First-principles data

[DFT (r2SCAN)] NbV2 [P63/mmc], (10-10) surface, 13.1 Å film: E_surf = 2.73 J/m^2
[DFT (LDA)] HfRhSi [Pnma], (100) surface, 12.9 Å film (remark: doubtful: it includes the strain energy of another functional's geometry): E_surf = 2.83 J/m^2
[DFT (PBEsol)] (110) AgAl₃Co₂ surface [P4/mmm, #123], 4.0 Å film: E_surf = 1.96 J/m^2
[BEEF-vdW] (100) InIr₂Nb₂ surface [P4/mbm, #127], 7.7 Å film: E_surf = 2.18 J/m^2